Simulation summary

Within derived from AMSET without the carriers' screening of phonons (r²SCAN's bands fitted to HSE06's, with spin-orbit coupling), and from the phonons' Boltzmann equation (r²SCAN+rVV10), calcium polonide (CaPo) in P6_3/mmc, hexagonal (temperature: 300) is found to have a ZT_max (n-type, T = 900 K, κph scaled from 300 K) of 0.78.
luzonite Ga0.75Al0.25As in P-43m, cubic was studied in r²SCAN, where its net magnetization equals 0.00 μ_B/atom.
Within r²SCAN+rVV10, α-tungsten trioxide in P4/nmm, tetragonal is found to have a ΔHf of -2.31 eV atom⁻¹. Measurements on WO3 (monoclinic, P21/c) find a formation enthalpy of -842.7 kJ/mol (298 K).
C6In4Te5 in P3, trigonal was studied in r²SCAN+rVV10, where its ΔHf equals -0.24 eV atom⁻¹.
Within r²SCAN+rVV10, SiTe3Tl2 in P2_1/c, monoclinic is found to have a density of 7.01 g/cm3, an energy above the lowest-energy combination of other phases of -4 meV atom⁻¹ and a crystal binding energy relative to isolated atoms of 3.10 eV atom⁻¹.
Within r²SCAN, CuNSc2 in P4/nmm, tetragonal is found to have a shear modulus of 86 GPa and an E of 214 GPa.
ordered InSb0.75As0.25 in P-43m, cubic was studied in r²SCAN+rVV10, where its density equals 5.66 g/cm3, its energy above the lowest-energy combination of other phases equals 15 meV atom⁻¹, its crystal binding energy relative to isolated atoms equals 2.98 eV atom⁻¹ and its D(EF) equals 0.002 per eV per atom.
O8Pb6Si in P31c, trigonal was studied in r²SCAN, where its density equals 7.63 g/cm3, its energy above the lowest-energy combination of other phases equals 10 meV atom⁻¹ and its crystal binding energy relative to isolated atoms equals 4.57 eV atom⁻¹.
cubic thulium dihydride was studied in GGA-PBEsol, where its bulk modulus equals 96 GPa.
Mg3Sn in Pm-3m, cubic was studied in r²SCAN, where its ΔHf equals -0.14 eV atom⁻¹.
Within r²SCAN, the (211) face of RuTa2W in Fm-3m, cubic is found to have a work function Φ of 4.03 eV.
Within r²SCAN, CuAu-I Ga0.5Al0.5As (temperature: 300) is found to have a LTC in the direction of easiest heat flow at room temperature from the phonon Boltzmann equation at the r2SCAN level of 45.67 W/m·K, a κL (avg., isotopically pure, 300 K, r2SCAN-BTE) of 44.28 W/m·K, a proportion of heat-carrying phonon scattering due to four-phonon interactions in an r2SCAN BTE calculation at room temperature of 10.3 %, a MFP below which phonons contribute 50% of κ_lat at room temperature (r²SCAN, BTE) of 244.5 nm, a κL along a at room temperature (BTE, r2SCAN) of 45.67 W/m·K and a b-axis lattice thermal conductivity at room temperature from the Boltzmann transport equation with r2SCAN of 45.67 W/m·K. Experiment gives Ga0.5Al0.5As (alloy, F-43m) a thermal conductivity of 11 W/(m K) (alloy).
AsGa3S3 in Cm, monoclinic was studied in DD-RSH-CAM with spin-orbit coupling, where its calculated VBM–CBM gap equals 2.34 eV.
N6NaSr2TaZr2 in C2/m, monoclinic (temperature: 300, bands: hse06, carriers: electrons, doping: 19) was studied in AMSET without the carriers' screening of phonons (r²SCAN's bands fitted to HSE06's, with spin-orbit coupling), where its thermoelectric power from AMSET for 10¹⁹ electrons/cm³ at room temperature equals -135 μV K⁻¹, its peak n-type thermoelectric power factor S²σ at room temperature from AMSET equals 2.9 μW/(cm K²), its AMSET power factor at room temperature and optimal electron doping along the most favourable axis equals 5.9 μW/(cm K²), its n-type power factor anisotropy at room temperature (AMSET, best-axis peak over worst-axis value at the same doping) equals 1.3 and its maximum figure of merit zT under electron doping at room temperature using an assumed lattice thermal conductivity equals 0.09.
Within r²SCAN, Si2Tc in P6_222, hexagonal is found to have a net magnetization of 0.00 μ_B/atom.
Within G₀W₀@r²SCAN, hexagonal hafnium diboride (remark: a lower bound) is found to have a G0W0 hole lifetime at 2 eV of 32.9 fs and a hole IMFP at 2 eV (G0W0) of 25.9 nm.
Within r²SCAN+rVV10, 1T-zirconium disulfide is found to have a density of 3.76 g/cm3, an energy above the lowest-energy combination of other phases of -55 meV atom⁻¹ and a crystal binding energy relative to isolated atoms of 5.84 eV atom⁻¹. When it is measured, the density is 3.87 g/cm³ (hexagonal) and the cohesive energy is 5.98 eV per atom (heats of formation).
The (01-15) face of CrMnSiV2 in R3m, rhombohedral was studied in r²SCAN (remark: may be polar), where its surface energy γ equals 2.28 J m-2.
Within r²SCAN+rVV10, Sb2Se5 in Cc is found to have a density of 4.73 g/cm3, an energy above the lowest-energy combination of other phases of 94 meV atom⁻¹ and a crystal binding energy relative to isolated atoms of 2.84 eV atom⁻¹.
The (10-11) face of Ge2Rh3Sb in P6/mmm, hexagonal was studied in r²SCAN+rVV10 (remark: perhaps lowered by a distortion), where its surface energy γ equals 1.41 J m-2.
Within r²SCAN with the gap of HSE06, with independent particles, NaNiVO4 in R-3 is found to have an Im(ñ) of the film at 193 nm of 0.81 and a Re(ñ) of the film at 193 nm of 2.32.
Cu2Se3Ti in C222, orthorhombic was studied in r²SCAN+rVV10, where its shear modulus equals 17 GPa and its E equals 43 GPa.
Within r²SCAN+rVV10, MgBeTe2 in I-42d (temperature: 300) is found to have a c-axis lattice thermal conductivity at room temperature from the Boltzmann transport equation with r2SCAN of 14.18 W/m·K.
Within derived from Berry phases for the Born charges (r²SCAN+U), Sr2TiVO6 in I4/mmm is found to have a largest principal component of the Born dynamical charge on vanadium of 7.74 e.
Within r²SCAN, CsVN2 in Cmce is found to have a κL along a at room temperature (BTE, r2SCAN) of 6.73 W/m·K, a b-axis lattice thermal conductivity at room temperature from the Boltzmann transport equation with r2SCAN of 0.84 W/m·K, a c-axis lattice thermal conductivity at room temperature from the Boltzmann transport equation with r2SCAN of 5.01 W/m·K, a MFP below which phonons contribute 50% of κ_lat at room temperature (r²SCAN, BTE) of 5.9 nm, a κL (avg., isotopically pure, 300 K, r2SCAN-BTE) of 4.20 W/m·K and a proportion of heat-carrying phonon scattering due to four-phonon interactions in an r2SCAN BTE calculation at room temperature of 8.7 %.
Within r²SCAN, the (100) face of AsMg4Si in Cmmm, orthorhombic (remark: perhaps lowered by a distortion) is found to have a surface energy γ of 0.51 J m-2.
Within r²SCAN, Zr2Nb7Cd9 in P4/mmm is found to have a net magnetization of 0.00 μ_B/atom.
Within r²SCAN+rVV10, Pt3Se3Te in R3m, rhombohedral (elements: Se and Te) is found to have a lowest E_f(Se_Te + Te_Se) of -0.19 eV.
Within r²SCAN, BeCs4Sn2Te8Zn in Cc, monoclinic is found to have a bulk modulus of 17 GPa.
Within strained cells' levels (r²SCAN, without spin-orbit coupling), AuBeCuSiTe4 in I-4, tetragonal (temperature: 600, bands: hse06, carriers: electrons, doping: 19) is found to have an electron deformation potential of 3.9 eV.
ordered W0.5Mo0.5SeS in P-6m2, hexagonal (temperature: 300) was studied in Boltzmann equation in r²SCAN+rVV10, where its Tr(κL)/3 at room temperature from DFT (r2SCAN) and the Boltzmann transport equation equals 59.55 W/m·K, its smallest principal value of the lattice thermal conductivity tensor at room temperature from r²SCAN with van der Waals interactions equals 2.45 W/m·K, its anisotropy factor κ_lat(max)/κ_lat(min) at room temperature from the BTE with the r2SCAN meta-GGA equals 36.01, its mean relative phonon linewidth at room temperature (dispersion-corrected r2SCAN) equals 0.2 % and its r2SCAN BTE coherent share of κ_lat at room temperature equals 0.00 %.
Within Boltzmann equation in r²SCAN, MgTa2Se4 in Pnnm (temperature: 300) is found to have an orientationally averaged κ_lat at room temperature from r2SCAN of 8.5 W/m·K, a smallest principal value of the lattice thermal conductivity tensor at room temperature from the Boltzmann transport equation with r²SCAN of 3.09 W/m·K, an anisotropy factor κ_lat(max)/κ_lat(min) at room temperature from the BTE with the r2SCAN meta-GGA of 3.87, an average frequency-normalised phonon linewidth at room temperature (Boltzmann transport, r2SCAN) of 0.77 % and a r2SCAN BTE coherent share of κ_lat at room temperature of 1.58 %.